Calculated properties

## tetragonal Ni2Ti2GeSb (I-42d, tetragonal)
r2SCAN results
interband contribution to ε_2 at 0.5 eV: 4.4
interband contribution to ε_2 at 0.75 eV: 3.2
interband contribution to ε_2 at 1 eV: 1.7
interband contribution to ε_2 at 1.25 eV: 2.0
interband contribution to ε_2 at 1.5 eV: 4.0
interband contribution to ε_2 at 2 eV: 18

## hexagonal Be2Ni3Y (P6/mmm, hexagonal)
r2SCAN results
electronic density of states at the Fermi level N(E_F): 0.44 per eV per atom

## triclinic Cs4B9S9 (P-1, triclinic)
HSE06 results
computed minimum direct band gap: 4.15 eV
computed band gap with SOC: 4.12 eV

## trigonal Mo3WTe6Se2 (P3m1, trigonal)
r²SCAN+rVV10 results
formation energy per atom: -0.34 eV atom⁻¹

## RbK2Tl3Br6 (C2/m)
r²SCAN+rVV10 results
average electron effective mass: 0.45 m_e

## KCu2TcBr8 (P-1)
r²SCAN+rVV10 results
average electron effective mass: 7.30 m_e

## orthorhombic CuLiSe (Pnma, orthorhombic)
r2SCAN results
average Bader volume per Li atom: 3.7 Å3
average Bader volume per Cu atom: 14.1 Å3
average Bader volume per Se atom: 29.1 Å3

## orthorhombic ZnPdHf4 (Cmmm, orthorhombic)
r2SCAN results
computed VBM–CBM gap: 0.00 eV

## rhombohedral Rh3Ba8S (R-3m, rhombohedral)
r²SCAN+rVV10 results
V_zz(Rh): -4.47 ×10²¹ V/m²
electric field gradient asymmetry η at the rhodium nucleus: 0.44
V_zz(S): 1.24 ×10²¹ V/m²
electric field gradient asymmetry η at the sulfur nucleus: 0.00
absolute value of the nuclear quadrupole coupling constant of sulfur: 2.08 MHz
highest S NQR frequency: 1.04 MHz

## cubic MnTa (Pm-3m, cubic)
r2SCAN results
average net Bader charge per Ta atom: 0.75 e
average net Bader charge per Mn atom: -0.75 e

## triclinic Zr3Tm4O12 (P-1, triclinic)
r2SCAN results
remark: 4f levels left out
energy above the ground-state hull: 0.0 meV per atom
ρ: 7.82 g/cm3

## orthorhombic AuAg2RbSe2 (Pnnm, orthorhombic)
r²SCAN+rVV10 results
per-atom electron population of the occupied Rb(4p) states: 6.0
mean energy of the filled rubidium 4p states measured from the valence band edge: -11.12 eV
per-atom electron population of the occupied Ag(4d) states: 9.8
mean energy of the filled silver 4d states measured from the valence band edge: -4.12 eV
per-atom electron population of the occupied Au(5d) states: 9.6
mean energy of the filled gold 5d states measured from the valence band edge: -4.09 eV

## tetragonal Mn2UGe2 (I4/mmm, tetragonal)
r2SCAN results
unscreened Drude ħω_p: 1.94 eV
lowest plasmon frequency: 15.81 eV
solar-weighted absorptance of an optically thick sample: 51 %
visible light transmittance of a 10 nm film: 26 %
⟨ε_2^inter⟩ (800–2500 nm): 26

## orthorhombic In2CoSc (Cmcm, orthorhombic)
r2SCAN results
average cobalt spin moment with its induced spin polarisation included: 0.88 μ_B

## monoclinic NiYF5 (C2/c, monoclinic)
HSE06 results
computed VBM–CBM gap: 6.36 eV

## hexagonal Al3RhSc3Ge2 (P-62m, hexagonal)
r2SCAN results
optical absorption per unit volume of a small spherical particle in water between 400 and 700 nm: 11 μm²/μm³
optical absorption per unit volume of a small spherical particle in water between 700 and 1350 nm: 3.8 μm²/μm³